| crystal | symmetry | system | method | result |
|---|---|---|---|---|
| Nb₆AsP₅ (010) surface | Imm2 | 10.0 Å film | DFT (PBE) | workfunction 4.7 eV |
| Na₂TaNbO₆ | Fm-3m | - | MACE-MPA-0+D3(BJ) (machine-learned potential) | volume per atom 13 A^3/atom |
| CdO (cadmium monoxide) | P4₂/mnm | (001) facet, 7.2 Å film | HSEsol | conduction band minimum below the vacuum level 4.8 eV |
| B₂NP (11-20) surface | P3m1 | 8.6 Å film | DFT (PBEsol) | calculated min. direct gap 0.877 eV |